Calculated properties

We ran HSE06@PBE on the (11-20) surface of rubidium hexafluoroarsenate in R-3, no. 148 (11.4 Å thick layer) and found that its ionisation energy is 11.2 eV. When Ga substituting for Ge in diamond-cubic Ge in Fd-3m (1 in 32) is calculated with PBE, the a is 5.768 angstrom, the average nearest-neighbor distance at the 4-coordinate dopant site is 2.480 angstrom and the volumetric strain based on volume per atom is 0.041 %. We ran PBEsol on a neutral N vacancy (site 1 of 2) in beta-Sn3N4 in P63/m (28-atom cell, Sn-rich) and found that its formation energy is 1.5 eV. We ran PBEsol on the (100) surface of Rh3Te2 in Cmcm (7.4 Å film) and found that its surface energy is 1.0 J/m2. We ran PBEsol on VMo3 in Cmmm, no. 65 and found that its a is 3.095 angstrom, its b-axis length is 4.415 angstrom, its c lattice constant is 8.637 angstrom, its mass density is 9.531 g/cm3, its mean NN distance is 2.629 angstrom and its shortest nearest-neighbor distance is 2.607 angstrom. We ran PBE on Sc2InAlO6 in Cm and found that its heat of formation is -2.9 eV/atom. When a sheet of MgSn5O6 in Pm (1 layer) is calculated with PBE+D3(BJ), the electron band mass is 1.01 mₑ. When Ag2Cr3Se5STe in P31m is calculated with PBEsol (remark: doubtful), the DOS within ~0.4 eV of E_F is 0.535 states/eV per atom and the spin polarisation of the electronic states near the Fermi level is 57.67 %.